Calculated properties

| compound | space group | system | method | remark | result |
|---|---|---|---|---|---|
| LaAg2Al2 | #139 | under uniaxial strain of +2% in the [110] direction | DFT-r2SCAN | - | average volume per atom 21.6 Å³/atom |
| YNi2GeP | I4mm | - | DFT-r2SCAN | - | ΔEf -0.93 eV atom⁻¹ |
| Ba3La3AlGa2Si3 | #5 | - | r²SCAN+SOC | - | density of states N(E) averaged over approximately EF ± 0.4 eV 0.595 states/eV per atom |
| ZrRuAl2 | #216 | - | DFT (LDA) | - | ΔEf -0.52 eV atom⁻¹ |
| CsNaZn2Sb2 | #164 | - | DFT-r2SCAN | - | frequency of the lowest Γ-point optical mode (negative values denote imaginary frequencies) 39.79 cm⁻¹ |
| Cd3Se2Te | Imm2 | - | HSE03 | - | calculated band gap 1.15 eV |
| Li2TlBiO4 | #121 | - | DFT-HSE06 | - | frequency of the lowest Γ-point optical mode (negative values denote imaginary frequencies) 95.92 cm⁻¹ |
| alpha-Sn | Fd-3m | - | EV93 | - | density of states N(E) averaged over approximately EF ± 0.4 eV 0.056 states/eV per atom |
| GaAl3N3P | #38 | under uniaxial strain of -0.5% in the [010] direction | DFT-HSE06 | - | calculated band gap 0.40 eV |
| Al2PSb | #160 | - | DFT-r2SCAN | - | length of lattice vector a 4.113 Å; c 20.27 Å; density 3.467 g/cm³; average nearest-neighbor distance 2.452 Å; min. P–1NN distance 2.372 Å; distance from P to its farthest first-shell neighbor 2.471 Å |
| Zn2Cd5Te7 | #44 | - | DFT-PBEsol | doubtful | εs 11.9 |
| zinc blende SiGe | #216 | under uniaxial strain of +1.5% in the [110] direction | DFT-r2SCAN | - | frequency of the lowest Γ-point optical mode (negative values denote imaginary frequencies) 407.7 cm⁻¹ |